Simulation summary

Sr5Ti5O13 (space group P4/m, No. 83), double counting: following, bands: r2scan, kelvin: 600
functional: r2SCAN+DMFT at 600 K
relative change in ρ at one-tenth of the assumed scattering rate: 59 %

MnGaGe (space group P4/nmm, No. 129)
functional: r2SCAN+DMFT at 600 K with a fixed double counting
relative change in ρ at one-tenth of the assumed scattering rate: 1 %
paramagnetic PF (DMFT, 600 K): 0.0 μW/(cm K²)
electronic thermal conductivity κe in the paramagnetic state at 600 K from DMFT: 6.1 W/(m K)

Hf2Mn3Si (space group P6_3/mmc, No. 194)
functional: r2SCAN+DMFT at 600 K with a fixed double counting
relative change in ρ at one-tenth of the assumed scattering rate: 41 %
electronic thermal conductivity κe in the paramagnetic state at 600 K from DMFT: 15.7 W/(m K)

D03 triiron aluminide, double counting: fixed, bands: r2scan, kelvin: 1200
functional: r2SCAN+DMFT at 1200 K with a fixed double counting
relative change in ρ at one-tenth of the assumed scattering rate: 1 %
paramagnetic PF (DMFT, 1200 K): 2.9 μW/(cm K²)
electronic thermal conductivity κe in the paramagnetic state at 1200 K from DMFT: 16.4 W/(m K)

Fe2CoAl (space group Immm, No. 71)
functional: r2SCAN+DMFT at 600 K with a fixed double counting
relative change in ρ at one-tenth of the assumed scattering rate: 6 %
paramagnetic PF (DMFT, 600 K): 0.2 μW/(cm K²)
electronic thermal conductivity κe in the paramagnetic state at 600 K from DMFT: 11.7 W/(m K)

MnCoP2 (space group Pmc2_1, No. 26)
functional: r2SCAN+DMFT at 600 K with a fixed double counting
relative change in ρ at one-tenth of the assumed scattering rate: 26 %
electronic thermal conductivity κe in the paramagnetic state at 600 K from DMFT: 7.3 W/(m K)

MnCo5Ga4 (space group P4/mmm, No. 123)
functional: r2SCAN+DMFT at 600 K with a fixed double counting
relative change in ρ at one-tenth of the assumed scattering rate: 45 %
paramagnetic PF (DMFT, 600 K): 4.5 μW/(cm K²)
electronic thermal conductivity κe in the paramagnetic state at 600 K from DMFT: 16.2 W/(m K)

Co3Ir (space group Pm-3m, No. 221)
functional: r2SCAN+DMFT at 600 K with a fixed double counting
relative change in ρ at one-tenth of the assumed scattering rate: 61 %